When RhPdAu7 (Imm2) is calculated with r²SCAN, the theoretical band gap is 0.00 eV.

When the (010) surface plane of In3Al2N3P2 (Cm) (7.2 Å thick film) is calculated with PBEsol, the theoretical band gap is 0.91 eV.

We ran HSE06 on the (110) surface plane of ScZr2Co (Pnma) (7.6 Å thick film) and found that its theoretical band gap is 0.00 eV.

We ran TASK on KLi2AsBr6 (R-3) and found that its theoretical band gap is 3.95 eV.

We ran r²SCAN on a (101) film of CoAu5 (about 11 Å thick ({331} on the underlying cubic axes)) and found that its theoretical band gap is 0.00 eV.

When the (100) surface plane of YCu2Si2 (I4/mmm) (3.9 Å thick film) is calculated with r2SCAN+SOC, the theoretical band gap is 0.00 eV.

We ran MS-B86bl on TaW3Mo4 (Immm) and found that its theoretical band gap is 0.00 eV.

When a (110)-cut slab of ScZr4N5 (approximately 10 Å thick, {210} in cubic notation, with phosphorus replacing the outermost nitrogen) is calculated with r²SCAN, the theoretical band gap is 0.00 eV.